[r2SCAN+rVV10] Cs₂AgCmI₆ (space group No. 225): m_e* (DOS) = 20 m0, 300 K effective density of conduction-band states N_C = 2.2e+21 cm⁻³, energy distance to the next-lowest conduction band with the same spin orientation = 0.05 eV, hole eff. mass = 0.55 m0, valence-band density-of-states effective mass = 1.7 m0, 300 K effective density of valence-band states N_V = 5.3e+19 cm⁻³
[r2SCAN shifted to the HSE06 gap] Li₃TcO₄ (space group No. 59): zero-frequency electronic refractive index = 2.10, high-frequency dielectric constant = 4.40, 589 nm refractive index = 2.23, double refraction at long wavelengths = 0.315, Δn at 589 nm = 0.530, Abbe number = 8.2
[r2SCAN+rVV10] Tl₃Dy₂ErTe₆ (space group No. 12): hole effective mass m_h* normal to the (001) plane = 0.15 m0, m_h* (∥ a) = 0.27 m0, hole effective mass along the b axis = 0.27 m0
[r2SCAN+rVV10] C₈H₁₄CdCl₂N₆O₂ (space group No. 2): Cd 4d orbital occupancy per atom = 10, DOS-weighted average of E − E_VBM over occupied Cd 4d states = -6.62 eV, C 2p orbital occupancy per atom = 2.4, DOS-weighted average of E − E_VBM over occupied C 2p states = -5.51 eV, O 2p orbital occupancy per atom = 4.7, DOS-weighted average of E − E_VBM over occupied O 2p states = -2.94 eV
[r2SCAN+rVV10] BaSrNi (space group P21/m): Ba 5p orbital occupancy per atom = 6.0, DOS-weighted average of E − E_F over occupied Ba 5p states = -14.33 eV, Ni 3d orbital occupancy per atom = 9.1, DOS-weighted average of E − E_F over occupied Ni 3d states = -1.74 eV
[r²SCAN] Ag₄Al₇ (space group No. 8): Ag 4d projected DOS at the Fermi level (states/eV per Ag atom) = 0.061, Al 3p projected DOS at the Fermi level (states/eV per Al atom) = 0.24
[r2SCAN + spin-orbit coupling] RbV₃O₈ (space group No. 11): spin-orbit-induced spin splitting in the valence band = 0.00 meV, spin-splitting parameter α of the valence band = 0.00 eV Å, conduction-band spin splitting = 0.00 meV, spin-splitting coefficient α_CB = 0.00 eV Å
[r²SCAN] V₂MoZn (space group No. 123): modulus of rigidity (G) = 91.2 GPa, elastic modulus (E) = 230 GPa, negative ratio of transverse to axial strain = 0.26, density = 7.72 g cm⁻³, bulk modulus under hydrostatic loading = 157 GPa, universal anisotropy factor A_U = 0.17